HSE06 run on trigonal cesium sodium molybdenum sulfide (Cs3NaMo2S8) (space group P-3m1, no. 164) finished: calculated minimum direct band gap = 2.50 eV, calculated fundamental gap including spin–orbit effects = 2.45 eV
r2SCAN run on YRhPdSi2 (space group I-4m2) finished: mean atomic volume = 16.5 Å³ per atom
r2SCAN run on orthorhombic strontium terbium oxide (SrTb2O4) (space group Pnma, no. 62) finished: effective mass of electrons along the crystallographic b axis = 0.57 m0, m_e*[001] = 0.82 m0, m_e* along a = 1.3 m0
r2SCAN run on orthorhombic titanium niobium arsenide (Ti5Nb5As6) (space group Amm2, no. 38) finished: average net Bader charge per Ti atom = 1.11 e, average net Bader charge per Nb atom = 0.75 e, average net Bader charge per As atom = -1.55 e